Simulation summary

compound & space group & case & theory & V/N [Å3/atom] \\
\hline
HfW$_{3}$C$_{2}$ & P6$_{3}$/mmc, hexagonal & under biaxial strain of +1% in the (0001) plane & WC & 13 \\
PtCu$_{3}$Sn$_{4}$ & P2/m, monoclinic & - & PET-OMAD-S (machine-learned potential) & 19 \\